Calculated properties

Sc3AlN4 in P-43m
functional: r2SCAN
mass per unit volume: 3.38 g/cc
energy above the lowest-energy combination of other phases: 343 meV atom⁻¹
atomisation energy per atom: 6.05 eV per atom

monoclinic SrMgIn2O5 in P2_1/m
functional: r2SCAN
formation energy: -2.29 eV per atom